Computed values

uncovered (110) face of tungsten, surface W atom (bonded to 10 W, and to F of the adsorbate; 0.1 Å above the adsorbate-free surface's top heavy atom; one of 4 alike) beside reacted SiF4 (split into F3Si (on W) and F (on W)), coverage 0.88 per nm² | r2SCAN ΔSCF on r2SCAN+rVV10 geometries (remark: its lab check passed, but had no case like this; other products may be lower) | core-level W 4f7/2 binding energy (from the Fermi level, calibrated to one measured line) 31.36 eV | core-level W 4f7/2 binding-energy shift (relative to the substrate's own line) -0.03 eV | initial-state part of the W 4f7/2 shift (relative to the substrate's own line) 0.13 eV | final-state (screening) part of the W 4f7/2 shift (relative to the substrate's own line) -0.16 eV